{"formula": "Si(111), with one H on each top Si atom", "case": "etch step (*Si)SiCl3 + Cl(g) → *Si• + SiCl4(g) (Cl• breaking the last Si-Si back bond), 1.15 nm² cell", "xc": "r²SCAN+rVV10", "remark": "this method missed its lab check on barriers; a barrierless path may exist; a lower path may exist; semilocal DFT tends to lower or remove radicals' barriers; the saddle covers only part of the step; the saddle may be that of another motion", "intrinsic barrier from the adsorbed state [eV]": 0.01, "barrier for the reverse step, starting from the adsorbed products [eV]": 1.62, "highest overall barrier between any state and a later state, with the desorption step counted [eV]": 0.31}
{"formula": "low-quartz SiO2 (0001) surface covered with geminal silanols at 9.7 OH groups per nm²", "case": "etch step (*O)Si(OH)3 + HF(g) → *OH + SiF(OH)3(g) (HF breaking the last Si-O back bond; once the site has reacted with 1 H2O), 1.44 nm² cell", "xc": "r²SCAN+rVV10", "remark": "this method missed its lab check on barriers", "ΔE‡ relative to the adsorbed reactants [eV]": 1.08, "E_TS (relative to separated reactants) [eV]": 0.73, "ΔE‡_rev (adsorbed products → TS) [eV]": 1.47, "maximum energy increase from any state to any later state along the reaction path, counting desorption [eV]": 1.21}